Calculated properties

Formula & Symmetry & Case & Functional & Volume [Å³/atom] \\
\hline
In4PAsSb2 & Aem2 & at 1.5 GPa & MACE-MPA-0 (machine-learned potential) & 30.8 \\
CrB-type YGe & - & - & MACE-MPA-0 (machine-learned potential) & 23.0 \\
MgRb$_2$IBr$_3$ & Immm, no. 71 & external pressure of 1.5 GPa & GGA-PBEsol & 34.0 \\
Pt$_3$IrW$_4$ & Fmm2, no. 42 & uniaxial strain ∥ [010]: +0.8% & r²SCAN & 15.3 \\